Calculations on aqueous [Fe(C2O4)(OH)(H2O)3] (octahedral, sextet, ligand bound by 2 carboxyl O; ligand, in any protonation state: oxalate) with ωB97M-V/SMD//B3LYP-D4 with no outer waters yield an E(HOMO) of -9.982 eV, an ε_LUMO (orbital may be diffuse) of -1.034 eV, a continuum-model energy of solvation of -267.7 kJ mol⁻¹ and a μ of 22.82 D.
With r2SCAN ΔSCF on r2SCAN+rVV10 geometries, we obtain for a surface Ir atom (bonded to 12 Ir; 3.4 Å below the surface's top heavy atom; one of 16 alike) of (2×2)-O_fcc/Ir(111) at θ_O = 0.25 an Ir 4f7/2 binding energy (referenced to the Fermi level, calibrated to one measured line) of 60.88 eV, an Ir 4f7/2 BE shift from the substrate signal of 0.07 eV, an Ir 4f7/2 core-level shift excluding final-state screening, relative to the same line of the substrate of 0.07 eV and an Ir 4f7/2 core-level shift from the substrate line (final-state part only) of 0.00 eV.
With r²SCAN, we obtain for slip by 1/2[1-10] on (111) in cubic SiC [F-43m, No. 216] (in the shuffle set, under 2% tensile biaxial strain in the plane) (remark: not checked against measurements) an unstable stacking-fault energy, also relaxed sideways of 3881 mJ/m² and a fraction of the full slip at which the generalized stacking fault energy peaks, also relaxed laterally of 0.5.
Calculations on the ligand transfer F* + SiHCl(CH3)2 → Cl* + SiHF(CH3)2, which hands Cl to a top In atom (originally bonded to 3 O and 3 F) on fluorinated bixbyite In2O3(111), with 3.4 F per nm² (1.78 nm² cell) with r2SCAN+rVV10 yield a new Cl–In bond length in the product of 2.62 angstrom.
Calculations on interstitial zinc in rhombohedral LiNbO3 [R3c, No. 161] with r²SCAN (remark: the guest may have taken a host atom's site) yield a QTAIM charge of the Zn atom with the defect in the +2 charge state of 1.39 e.
With rev-vdW-DF2, we obtain for CH2C(O)CHC(CH2)O_ads on ruthenium (10-11) a net adsorbate charge (Bader partitioning of the electron density) of -1.16 e, a work function change upon adsorption at one adsorbate per 0.93 nm² of -0.47 eV and a highest-frequency harmonic mode of the adsorbate of 3111 1/cm.
Calculations on the aqueous-phase peroxyacetic acid oxidation of the Ge-H bond in a GeH2(SiH3)-H cluster representing SiGe (3 further explicit waters, etchant at 1 mol/L, one-step oxidation) with PBE0-D3(BJ)/SMD//B3LYP-D4 (remark: this method missed its lab check; B3LYP-D4 and ωB97M-V disagree, so the saddle may be misplaced; ωB97M-V's barriers for Ge and SiGe are far above those from measured etch rates) yield a Gibbs free energy barrier at 25 °C (largest rise from the reactants or any preceding minimum) of 105.1 kJ mol⁻¹ and a log10 k (Eyring, per bond, k in s⁻¹, 25 °C, 1 M etchant) of -5.6.
Calculations on a full inhibitor layer of diethyl sulfide (bound by Et2S → Et2S*) on OH-terminated amorphous HfO2 (6.7 OH nm⁻²) (1.19 nm² cell, 2.5 molecules per nm²) with ωB97M-V//r2SCAN+rVV10 (remark: r2SCAN+rVV10 missed its lab check on layers' densities and losses; one patch of a glass that a learned potential made; this layer may not form) yield an average energy change of the reaction per molecule of -0.95 eV and a reaction energy of putting back the most weakly held molecule of -0.84 eV.
With transition-state theory on CCSD(T)//PBE0-D3(BJ), we obtain for the gas-phase reaction AuMe3(PMe3) + HF → AuMe2F(PMe3) + CH4 (remark: not checked against measurements; the barrier from the reactants' complex may be much higher) a log10 of the pseudo-first-order rate coefficient (s⁻¹) at 200 °C under 100 Pa of the co-reactant of -5.4, a log10 of the pseudo-first-order rate coefficient (s⁻¹) at 300 °C under 100 Pa of the co-reactant of -4.0 and a log10 of the pseudo-first-order rate coefficient (s⁻¹) at 400 °C under 100 Pa of the co-reactant of -3.0.
Calculations on an H atom (neighbours Zn at 1.69 Å (which has 4 O), In at 2.18 Å (5 O); nearest O at 2.27 and 2.44 Å) with the most spin in its sphere at interstitial H (charge 0; as H on metal; nearest metals Zn at 1.7 Å, In at 2.2 Å, Zn at 2.5 Å, Ga at 2.8 Å and In at 3.1 Å) in InGaZnO4 in a low-density amorphous state at 5.24 g/cm³ with LAK on r2SCAN geometries (remark: a learned potential made the glass; the structure isn't a minimum in HSE06; this form is never the stable one in HSE06) yield a one-third of the trace of the ¹H hyperfine tensor of 695 MHz, a weakest principal hyperfine coupling to the hydrogen-1 nucleus of 691 MHz, a ¹H hyperfine coupling tensor principal component (intermediate in magnitude) of 695 MHz and a strongest principal hyperfine coupling to the hydrogen-1 nucleus of 699 MHz.
With r2SCAN+rVV10, we obtain for the band of the umbrella of CH3 bonded to N (4 modes per cell) at the reacting site after the step N-H* + HfCp(NMe2)3 → N-Hf(C5H5)(NMe2)2* + HNMe2 on NH2/NH-terminated β-Si3N4(0001) (6.0 NH2 nm⁻², 6.0 NH nm⁻²) (1.5 nm² cell) (remark: such values missed their lab check in r2SCAN+rVV10; the product may have lower forms) a harmonic freq. (intensity-weighted avg.) of 1444 1/cm and a harmonic freq. (deuterated, H → D) of 1101 1/cm.
Calculations on Ni(CH2CHCH) on Ni-terminated δ-Ni2Si(100), indexed with b < a < c with rev-vdW-DF2 yield a minimum bond length from adsorbed-species nickel to surface silicon of 2.25 angstrom, a shortest Ni(adsorbate)–Ni(surface) bond length of 2.51 angstrom, a minimum bond length from adsorbed-species carbon to surface nickel of 1.95 angstrom, a minimum bond length from adsorbed-species carbon to surface silicon of 2.23 angstrom, a minimum bond length from adsorbed-species hydrogen to surface nickel of 1.75 angstrom and a maximum Ni–C bond distance in the adsorbate of 2.21 angstrom.
Calculations on dissociative electron attachment to gas-phase InFBr yielding F⁻ and InBr with CCSD(T)//ωB97X-D3(BJ) (remark: not checked against measurements) yield a thermochemical reaction threshold ΔE(0 K) of -0.62 eV.
Calculations on one Cu atom on free-standing monolayer 1H-WSe2 with O in place of one Se of the upper face (where it lands from above, in a periodic sheet of 81 atoms) with HSE06+rVV10 on r2SCAN+rVV10 geometries yield a HOMO energy referenced to vacuum at the atom-bearing face of -4.11 eV and an absolute LUMO level on the vacuum scale, atom side of -3.60 eV.
With B2GP-PLYP-D3(BJ)//ωB97X-D3(BJ), we obtain for the gas-phase dissociative ionization e⁻ + TiCl(OEt) → Ti(OEt)⁺ + Cl + 2 e⁻ (remark: not checked against measurements) a thermochemical reaction threshold ΔE(0 K) of 11.29 eV.
With HSE06 on r2SCAN+rVV10 geometries, we obtain for polar o-HfO2 with 6.25% of the cations replaced by Sr and 3.12% of the O sites left vacant as compensation (stress-free, one quasi-random Hf30Sr2O62 cell, lowest unconstrained path found for polarization reversal in 32 formula units) a calculated E_gap (at the transition state) of 5.42 eV.
Calculations on the reaction O-H* + MoCl5 → O-MoCl4* + HCl at a full inhibitor layer of aniline (bound by aniline + OH* → C6H6N* + H2O; 2.7 per nm²) on OH-terminated amorphous TiO2 (4.1 OH nm⁻²) (1.46 nm² cell, gas at 10 Pa) with transition-state theory on r2SCAN+rVV10 (remark: not checked against measurements; from a constrained structure, not a true saddle; its electronic state is in doubt; one patch of a glass that a learned potential made; the products lie above the transition state; with estimated vibrations) yield a common logarithm of the net per-site reaction rate in s⁻¹ at 250 °C, competition from other reactions ignored of 2.6, a common logarithm of the net per-site reaction rate in s⁻¹ at 400 °C, competition from other reactions ignored of 2.0 and a common logarithm of the net per-site reaction rate in s⁻¹ at 550 °C, competition from other reactions ignored of 1.4.
Calculations on interstitial Cr in MgO [Fm-3m] with HSE (remark: a lower state may be missing; less sure for a partly filled d or f shell; the host's gap may be too narrow; the guest may have taken a host atom's site; this method missed its lab check) yield a (3+/2+) triple donor level above the valence band of 2.80 eV and a (3+/2+) triple donor level below the conduction band of 3.74 eV.
Calculations on the reaction O-H* + MoCl5 → O-MoCl4* + HCl at a full inhibitor layer of butyl(dimethylamino)dimethylsilane (bound by SiMe2(nBu)(NMe2) + H* → SiC6H15* + C2H7N; 2.7 per nm²) on OH-terminated amorphous Al2O3 (7.2 OH nm⁻²) (1.11 nm² cell) with HSE06-D3(BJ)//r2SCAN+rVV10 (remark: not checked against measurements; one patch of a glass that a learned potential made; the slab has a lower form) yield a net reaction energy with reactants and products at infinite separation of 1.45 eV.
With r²SCAN, we obtain for an In atom (neighbours O at 2.06, 2.13, 2.16, 2.19 and 2.22 Å; nearest metal In at 3.22 Å; 2.58 Å from the defect) at an O vacancy holding one H (charge 0; as H on metal; the missing O was bonded to 4 In; nearest metals In at 2.1 Å, In at 2.1 Å, In at 2.6 Å, In at 2.6 Å and In at 2.9 Å) in amorphous In-Ga-Zn-O (In:Ga:Zn = 3:1:1) (remark: not checked against measurements; a learned potential made the glass; it may ionize in a larger cell; this method's Ga and In couplings were 30 to 70% too small in two measured radicals; the isotropic part lacks core polarization; this form is never the stable one in HSE06) a Fermi contact term for ¹¹⁵In of 293 MHz, a ¹¹⁵In HFCC (smallest-magnitude principal component) of 279 MHz, a ¹¹⁵In HFCC (intermediate-magnitude principal component) of 282 MHz and a principal hyperfine parameter Aii of ¹¹⁵In (largest in magnitude) of 319 MHz.
Calculations on tetragonal CaPd2P2 [I4/mmm, No. 139] with r2SCAN + SOC + Boltzmann transport (remark: the same calculation in r2SCAN missed its lab check) yield a phonon-limited electrical resistivity along a at 373 K of 40.7 uOhm cm, a ρc(373 K), phonon-limited of 15.4 uOhm cm and a direction-averaged phonon-limited resistivity at 373 K of 26.3 uOhm cm.
With HISS, we obtain for a substitutional carbon impurity at the oxygen site in alpha-quartz SiO2 (net spin 0 μB at charge +2 and 1 μB at charge +1) (remark: one charge is never the lowest (negative U); such values missed their lab check) a classical (Franck-Condon) emission energy for radiative electron capture at charge +2 of 4.51 eV, a vertical electron photoionization energy of the defect in charge state +1 of 7.77 eV, a classical (Franck-Condon) emission energy for radiative hole capture at charge +1 of 1.20 eV and a Franck-Condon photoionization energy for hole release from charge +2 of 4.47 eV.
With r2SCAN+rVV10, we obtain for a rock-salt MgO supercell with 4 of its 16 Mg atoms replaced by Be (one quasi-random cell, (111) film clamped to the lattice of VN, space group P1) (remark: not checked against measurements; for one orientation of the dopants) an effective coordination number (ECN) of magnesium of 5.8, a largest Mg displacement magnitude u_max from ideal positions of 0.17 angstrom and a largest O displacement magnitude u_max from ideal positions of 0.37 angstrom.
Calculations on the reaction Ti(N(CH3)2)2* + H* → Ti(N(CH3)2)* + HN(CH3)2* on Si-terminated C54-TiSi2(111) with harmonic transition-state theory on RPBE//rev-vdW-DF2 (remark: the saddle is only one stage's, and another may be higher; DFT didn't follow the whole path) yield a log10 of the site-normalized forward rate constant in s⁻¹ at unit coverages, 200 °C of 3.4, a log10 of the site-normalized forward rate constant in s⁻¹ at unit coverages, 300 °C of 5.3, a log10 of the site-normalized forward rate constant in s⁻¹ at unit coverages, 400 °C of 6.6 and a log10(k_rev/s⁻¹) at 300 °C, per site at unit coverages of 2.5.